Calculated properties

According to DFT-HSE06, N on O's site next to interstitial H in monoclinic HfO2 (P21/c) (on the O site with 3 Hf neighbours at a mean 2.08 Å, net spin 1 μB at charge +3 and 0 μB at charge +2, in a metastable form at charge +2) (remark: one charge is never the lowest (negative U); it has rearranged away from the named sites; the pair isn't bound at some charges; such values missed their lab check) has a Franck–Condon energy E$_{FC}$ in final charge state +3, from the ground-state geometry of initial charge state +2 of 1.72 eV, a Huang–Rhys factor in charge state +3, starting from the geometry of charge state +2 of 67, a ħΩ (charge +3, +3/+2 configuration coordinate) of 23 meV, a Franck–Condon energy E$_{FC}$ in final charge state +2, from the ground-state geometry of initial charge state +3 of 1.32 eV, a Huang–Rhys factor in charge state +2, starting from the geometry of charge state +3 of 47 and a ħΩ (charge +2, +3/+2 configuration coordinate) of 24 meV.